Computed values

An O atom (neighbours Ga at 1.90 Å (which has 4 O), In at 2.05 Å (5 O), In at 2.16 Å (5 O); 2.36 Å from the defect) at interstitial H (charge -1; as H on metal; nearest metals Ga at 1.7 Å, In at 1.9 Å, Ga at 2.9 Å, Ga at 3.0 Å and In at 3.5 Å) in amorphous oxide of In and Ga in the atomic ratio 1:1 was studied in HSE06 ΔSCF on r2SCAN geometries (remark: not checked against measurements; a learned potential made the glass; usually not the lowest form at this charge; without the cell's charged background, about 0.2 eV higher per unit of positive charge), where its O 1s binding energy relative to the average for oxygen in the defect-free film equals -0.63 eV.

Within TASK on r2SCAN geometries, AlN (space group P63mc) doped with 3.0×10²¹ cm⁻³ Te (6.25% of the N sublattice) (periodic neutral impurities, r2SCAN lattice of the undoped host, spin-orbit coupling neglected) (remark: not checked against measurements; the structure may be peculiar to so small a cell) is found to have a magnetic moment per dopant atom of 1 μ_B, an atom-resolved magnetic moment M(Te) of 0.00 μ_B and a spin magnetic moment on the atoms coordinating Te of 0.27 μ_B.

tungsten monocarbide (space group #187) (structure type WC, tensile axis ∥ [10-11], other σij = 0) was studied in PBEsol (remark: not checked against measurements), where its engineering strain at the peak of the tensile stress–strain curve equals 12.5 %.

Within PBEsol, SnGeSSe in SnS-type monolayer form, Ge and S up, Sn and Se down (without the polar distortion, at its own equilibrium lattice) (remark: not checked against measurements) is found to have a ΔE vs. the polar structure of 120.52 meV per 4-atom cell.

the homogeneous gas reaction in which Ru(CH2CHCH2)2 oxidatively adds H2O to afford RuH(CH2CHCH2)2(OH) was studied in transition-state theory with Eckart tunneling on PBE0-D3(BJ)//ωB97X-D3(BJ) (remark: the same calculation in ωB97M-V missed its lab check on rates; may be far slower at low pressure), where its log10 k_HPL at 100 °C (k in cm³/molecule/s) equals -18.5, its log10 k_HPL at 200 °C (k in cm³/molecule/s) equals -17.6, its log10 k_HPL at 300 °C (k in cm³/molecule/s) equals -16.9 and its log10 k_HPL at 400 °C (k in cm³/molecule/s) equals -16.3.

A Ga atom (bonded to 4 O; 3.71 Å from the defect) at an O vacancy (charge 0; the missing O was bonded to 3 Ga; nearest metals Ga at 1.3 Å, Ga at 1.8 Å, Ga at 2.9 Å, Zn at 3.4 Å and Ga at 3.5 Å) in amorphous oxide of Ga and Zn in the atomic ratio 2:1 was studied in r2SCAN (remark: not checked against measurements; a learned potential made the glass; includes a lasting rearrangement of the glass; with the core hole its sign may differ), where its initial-state Ga 1s binding energy relative to the average for gallium in the defect-free film equals 0.31 eV and its initial-state chemical shift of the Ga 1s XPS binding energy from the same atom's defect-free value equals 0.22 eV.

Within harmonic transition-state theory on RPBE//rev-vdW-DF2, the reaction Rh(C2H4)2(acac)* → Rh(CH3C(O)CHC(CH2)O)(C2H4)2* + H* on Rh(111) precovered with 5.1 C2H5 per nm² (1.57 nm² cell, acac: acetylacetonate) (remark: the barrier may be too high, as the path starts above the reactants' lowest state; may be too fast, as any rise to the separated fragments isn't counted) is found to have a log₁₀ of the reaction probability per gas-surface collision at 300 °C, without blocking by the layer of -30.1.

Within PBE0-D3(BJ)//ωB97X-D3(BJ) (ωB97X-V for some structures), the gas-phase protolysis Ni(dmap)2 + CH3OH → Ni(CH3O)(dmap) + Hdmap (Hdmap: 1-dimethylamino-2-propanol, dmap: 1-dimethylamino-2-propoxide) (remark: the same calculation in ωB97M-V missed its lab check on activation energies; the saddle lies below the separated products; spin-contaminated) is found to have an activation enthalpy ΔH‡ at 298 K for the singlet pathway from isolated reactants of 7.0 kJ mol⁻¹.